DFT results

Within PET-OMat-S (machine-learned potential), BiCuOTe in P4/nmm ((100) biaxial strain, ε = +2%) is found to have a strain energy E_s of 4.963 meV atom⁻¹ and an average in-plane stress (tensile positive) of 1.894 GPa.